Calculated properties

Compound & Symmetry & Theory & Remark & Result \\
\hline
CsRbCdZn2O4 & Cm & PBEsol & doubtful & hole mass (harmonic mean over directions) 1.712 m_e \\
PtHfSi & F$\bar{4}$3m & rSCAN & - & hole mass (harmonic mean over directions) 0.402 m_e \\
ZrBi$_2$ZnO$_6$ & R3 & r2SCAN & - & hole mass (harmonic mean over directions) 1.541 m_e \\
MgGeS$_2$ & R$\bar{3}$m & GLLB-SC & - & hole mass (harmonic mean over directions) 0.639 m_e \\
Nb$_2$ScYO$_8$ & I$\bar{4}$ & r2SCAN & doubtful & hole mass (harmonic mean over directions) 1.996 m_e \\
CuCNSe & P6$_3$mc & r2SCAN+D3(BJ) & - & hole mass (harmonic mean over directions) 0.566 m_e \\
Cd$_2$ZnPbSe$_2$Te$_2$ & Cm & rev-vdW-DF2 & - & hole mass (harmonic mean over directions) 0.476 m_e \\
AgLuSrSe$_3$ & Cmcm & r2SCAN & - & hole mass (harmonic mean over directions) 0.452 m_e; shear modulus (Hill average) 18.51 GPa; Young's modulus (Hill average) 49.53 GPa; Poisson's ratio (Hill average) 0.338; longitudinal speed of sound in a polycrystal 3.362 km/s \\